First-principles data

ωB97M-V/SMD//B3LYP-D4 run on first intermediate of Br2-mediated aqueous oxidation of the Zn-Te bond in Zn(OH)(H2O)2-TeH, a cluster representing ZnTe, 3 further explicit waters, etchant at 1 mol/L, multistep oxidation; at this point: with the bond whole and no new group other than water on the metal finished: Zn-Te WBO (bond to leaving group) = 0.29, central Zn atomic charge (IAO) = 1.48 e, IAO charge on the leaving Te = 0.26 e